Calculated properties

compound & space group & case & theory & remark & result \\
\hline
tantalum aluminum carbide (Ta$_2$AlC) & P6$_3$/mmc, hexagonal & fluorine trapped by the carbon vacancy, fluorine with 3 Ta and 3 Al in its coordination shell & RPBE on rescaled r2SCAN geometries & not checked against measurements; a site further from the vacancy may bind it more & binding energy E$_b$ between the vacancy and the F interstitial (zero-point vibrations omitted, positive if binding is favourable) -0.85 eV; trapping energy of interstitial fluorine at the vacancy (positive if trapping is favourable, including r2SCAN zero-point energy) -0.87 eV \\
Cu(acac)2 adsorbed on Al/Cu-terminated θ-CuAl2(101) & - & acac: acetylacetonate & rev-vdW-DF2 & some starts fell apart, so it may be short-lived & r(Cu–C) within the adsorbate 2.37 Å \\
an O vacancy with added H near the interface of SiO2 on Si(001) & - & 0.5 Å into the amorphous SiO2 from interface 1 & HISS & one site in one model; shallow levels aren't counted & equilibrium trap charge state with E$_F$ at E$_v$ of Si 1 e; most stable charge state for a Fermi level at the Si conduction-band edge -1 e \\
SiO$_2$ on strained Si$_{0.75}$Ge$_{0.25}$(001) lattice-matched in plane to Si & - & Si atom (bonded to 4 Si at 2.37 to 2.61 Å; 2.1 Å from the defect's centre; 6.6 Å into the Si0.75Ge0.25 from the interface) at a Ge vacancy (charge -2; 7.7 Å into the Si0.75Ge0.25 from the interface) in a stack & r2SCAN ΔSCF on HSE06 geometries & atoms' shifts narrowly missed their lab check; one small model of the interface; the alloy is an ordered stand-in; the frozen core made Si's shifts 12% too large in test molecules & Si 2p CLS vs. the mean BE in the defect-free Si$_{0.75}$Ge$_{0.25}$ interior -0.94 eV \\
amorphous Ga-Zn-O with Ga:Zn = 1:1 & - & O atom (bonded to 2 Ga and 2 Zn; 3.76 Å from the defect) at interstitial H (charge +1; as a hydroxyl; nearest metals Zn at 2.2 Å, Ga at 2.3 Å, Zn at 2.4 Å, Zn at 2.6 Å and Ga at 2.6 Å) & r2SCAN meta-GGA & not checked against measurements; a learned potential made the glass; without the cell's charged background, about 0.2 eV higher per unit of positive charge; with the core hole its sign may differ & O 1s binding energy shift without final-state effects, relative to the O average in the defect-free film 0.61 eV; O 1s binding energy shift in the initial-state approximation, relative to the same atom without the defect 0.14 eV \\
third transition state in the aqueous cleavage of the Si-Si bond of Si(SiH3)2F-SiH3 (a cluster model of silicon) by water (helped by NH3) & - & 3 further explicit waters, etchant at 1 mol/L, associative path; at this point: H transfer & ωB97M-V/SMD//B3LYP-D4 & - & IAO atomic charge at the Si centre 1.11 e; IAO charge on the leaving Si -0.07 e \\
amorphous phase of ZrSiO$_4$ & - & one N2 molecule, at one supercell's bottleneck, with a closest N–O contact of 2.21 Å and its centre 1.91 Å from the nearest atom of the empty host & rev-vdW-DF2 on r2SCAN+rVV10 geometries & not checked against measurements; a learned potential made the glass; bonds of the glass change; what the saddle joins is unconfirmed; the barrier is only a lower bound for its path & bottleneck energy of the easiest permeation path through the glass, relative to the permeant in vacuum 2.32 eV; migration barrier from the lowest-energy site to the highest saddle point on the most favorable path through the glass 2.01 eV \\
indium gallium zinc oxide (InGaZnO$_4$) & - & O primary knock-on atom (PKA), layered structure with Ga/Zn ordering, lattice parameters b < a < c, bonded to 1 Ga and 3 In, 182-atom cell, 0 K, knock-on direction roughly 3° off [$\bar{1}$00], 28° away from the nearest bond direction, path passing 1.1 Å from the In atom 2.0 Å ahead & r2SCAN molecular dynamics & this method missed its lab check in oxides; may be off, as a trajectory didn't conserve energy well; may depend on the k-points and the cell's size; from the kinematics of one head-on collision with a free atom & lowest Xe ion impact energy that can deliver the threshold recoil for any residual damage 55.8 eV; minimum incident electron energy to transfer the threshold displacement energy (any surviving defect) 139 keV \\
gas-phase formation of Ga(CH$_3$CH$_2$O)(CH$_3$)$_2$ and CH$_4$ from Ga(CH$_3$)$_3$ and CH$_3$CH$_2$OH by protonolysis & - & - & ωB97X-D3(BJ) & - & r_Ga–O (new bond in product 1) 1.80 Å; Ga–O Mayer bond order in the first product (new bond) 1.03; Hirshfeld charge q(Ga) in the first product 0.56 e; H–C internuclear separation for the new bond in the second-listed product 1.10 Å; Mayer bond order of the second product's new hydrogen–carbon bond 1.00 \\
bare W(110) surface & - & band of the W-O stretch of O bonded to Mo and W (mixed with the Mo-O stretch of O bonded to Mo and W; one mode per cell) at the reacting site after the step MoO2Cl2 → MoOCl2* + O*, in-plane cell area of 1.1 nm² & rev-vdW-DF2 & not checked against measurements; the product may have lower forms & absolute IR intensity A per cell (E-field perpendicular to the surface) 1.7 km/mol \\
otherwise adsorbate-free AlN(10$\bar{1}$0) surface & - & reaction Ga(CH3)2* + H* → GaCH3* + CH4(g) (elimination from an adsorbed fragment; the group's CH3 leaves with the other site's H) at two bonded surface atoms (Al-H and N-Ga(CH3)2), A = 1.23 nm² per surface cell & r2SCAN+rVV10 & the surface rearranged as it relaxed & ZPVE correction to the energy barrier, referenced to an intermediate -0.07 eV; ZPE contribution to the reaction energy, taken to the separated products 0.01 eV \\
clean α-Al$_2$O$_3$(0001) & - & ligand transfer O* + COF2 → O-COF* + F*, which hands F to a top Al atom (originally bonded to 3 O), surface area of 1.37 nm² per cell & ωB97M-V//r2SCAN+rVV10 & not checked against measurements & energy of adsorption before the reaction step (negative if bound) -1.29 eV; energy of the product relative to the separated reactants -2.20 eV; reaction energy ΔE = E(product) − E(separated reactants), most favorable site found -2.76 eV \\
rutile (TiO$_2$) & - & Ru on the Ti site (RuTi), charge +3, spin 1/2, about Cs symmetry, nucleus: Ti with 6 O at 1.84 to 2.11 Å, 3.09 Å from the atom with the most spin, mean of 2 alike & HSE06 hybrid DFT & hardly checked against measurements for such a metal & isotropic hyperfine parameter a for ⁴⁷Ti -9.78 MHz; ⁴⁷Ti anisotropic hyperfine coupling b (A∥ = a + 2b) -1.72 MHz \\
gas-phase formation of Al(CH$_3$)$_2$Br and H$_2$ from AlH(CH$_3$)$_2$ and HBr by protonolysis & - & - & PBE0-D3(BJ)//ωB97X-D3(BJ) & - & H(products) − H(reactants) at 298 K -159.5 kJ mol⁻¹ \\
amorphous In-Ga-Zn oxide (In:Ga:Zn = 3:1:2) & - & nearest metal to an H on metal at an O vacancy holding one H (charge -1; with two electrons trapped on metals) & HSE06 on r2SCAN geometries & such values missed their lab check, which had only other elements; a learned potential made the glass; most sites may ionize in a larger cell; some sites aren't minima in HSE06; some sites include a lasting rearrangement of the glass; most sites are probably less stable than at charge +1 & average absolute ¹¹⁵In quadrupole coupling constant C_Q over 7 sites occupied by In 247 MHz; ¹¹⁵In C_Q magnitude (min. of 7 In sites) 141 MHz; max abs(C_Q) for ¹¹⁵In over 7 sites where that atom is In 373 MHz; SD (1σ) of abs(C_Q) for ¹¹⁵In over 7 In sites 82 MHz; ¹¹⁵In quadrupole coupling constant magnitude C_Q averaged over the 4 sites where the ¹¹⁵In bonds to 4 O and 1 H 241 MHz; ¹¹⁵In quadrupole coupling constant magnitude C_Q averaged over the 3 sites where the ¹¹⁵In bonds to 5 O and 1 H 254 MHz \\
bare α-quartz SiO2(0001), closed by siloxane bridges & - & band of the antisymmetric C-H stretch of CH3 bonded to Si (6 modes per cell) at the reacting site after the step SiMe3(NMe2) → SiMe3* + NMe2*, 1.4 nm² cell & r2SCAN+rVV10 & the product may have lower forms & mean bond distance of the stretching bonds 1.093 Å; Cartesian interatomic force constant along the bond 30.3 eV/Å² \\
Ru(0001) surface with a (2×2) overlayer of O in hcp hollows at 0.25 ML coverage & - & band of the Ru-O stretch of O bonded to Mo and Ru (one mode per cell) at the reacting site after the step MoO2Cl2 → MoO2Cl* + Cl*, in-plane cell area of 1.0 nm² & r2SCAN+rVV10 & not checked against measurements; the product may have lower forms & absolute IR intensity A per cell (E-field perpendicular to the surface) 0.9 km/mol \\
B$_2$H$_6$ on chlorinated monoclinic HfO$_2$($\bar{1}$11) with 2.3 terminal and 6.9 bridging Cl per nm² & - & 0.76 intact molecules per nm² & RPBE-D3//r2SCAN+rVV10 & not checked against measurements & ΔE$_{ads}$ (negative means binding) -0.25 eV \\
a Si vacancy with 2 N in place of 2 C beside it near the interface of SiO2 on the polar faces of 4H-SiC & - & 3.2 Å into the 4H-SiC from interface 1, the Si face, (0001), of 4H-SiC against SiO2 & r2SCAN meta-GGA & one site in one model; not checked against measurements & passivation reaction energy (negative if exothermic) exchanging atoms with N2 molecules and graphite (Fermi level at mid-gap of 4H-SiC) -6.18 eV \\
free-standing ($\bar{1}$11) slab of monoclinic (P21/c) HfO$_2$ with 6 cation layers & - & clean, 1 Ti-for-Hf substitution per surface cell of 44 Å², dopants in the second cation layer & r2SCAN+rVV10 & not checked against measurements & mean change on doping in the bond vectors of cation layer 1, counted from the face near the dopants 0.05 Å; mean change on doping in the bond vectors of cation layer 2, counted from the face near the dopants 0.08 Å; mean change on doping in the bond vectors of cation layer 3, counted from the face near the dopants 0.02 Å; mean change on doping in the bond vectors of cation layer 4, counted from the face near the dopants 0.01 Å; mean change on doping in the bond vectors of cation layer 5, counted from the face near the dopants 0.00 Å; mean change on doping in the bond vectors of cation layer 6, counted from the face near the dopants 0.00 Å \\
ordered Hf$_{0.5}$Zr$_{0.5}$O$_2$ & Pc, monoclinic & Zn on the Hf site (ZnHf), total magnetization (μB): 1 for q = -1, 0 for q = -2 & DD-r2SCAN & one charge is never the lowest (negative U); such values missed their lab check & emission bandwidth at 0 K for electron capture by a center of charge -1 0.57 eV \\
intermetallic IrAl & Pm$\bar{3}$m, cubic & N at a vacancy of Ir near Ir on Al's site & r2SCAN meta-GGA & not checked against measurements; may not be converged with the cell's size & formation energy relative to that of interstitial N next to a vacancy of Al -0.93 eV \\
reaction SiHCl3* → SiCl3* + H* on Si-terminated PtSi(011) (axes b < a < c) precovered with 3.8 PF3 per nm² & - & in-plane cell area 1.58 nm² & harmonic transition-state theory on r2SCAN+rVV10//rev-vdW-DF2 & the same calculation in rev-vdW-DF2 missed its lab check on clean surfaces' barriers; the layer has a lower arrangement that the search missed; may be too fast, as any rise to the separated fragments isn't counted & log10 of the rate constant of the forward reaction in s⁻¹ at 200 °C 8.7; log10 of the rate constant of the forward reaction in s⁻¹ at 300 °C 9.3; log10 of the rate constant of the forward reaction in s⁻¹ at 400 °C 9.7; log10 of the reactive sticking coefficient at 300 °C, neglecting site blocking by the layer -3.1 \\
In-Ga-Zn oxide (amorphous, 1:3:6 metal atomic ratio) & - & O atom (bonded to 1 In, 1 Ga and 2 Zn; 3.75 Å from the defect) at interstitial H (charge -1; as a hydroxyl; nearest metals Zn at 2.5 Å, Zn at 2.6 Å, In at 2.7 Å, In at 2.8 Å and In at 3.1 Å) & r2SCAN meta-GGA & not checked against measurements; a learned potential made the glass; metals trap two of the electrons, and in HSE06 such forms are almost never as stable as charge +1; without the cell's charged background, about 0.2 eV higher per unit of positive charge; with the core hole its sign may differ & O 1s binding energy shift without final-state effects, relative to the O average in the defect-free film 0.13 eV; O 1s binding energy shift in the initial-state approximation, relative to the same atom without the defect 0.09 eV \\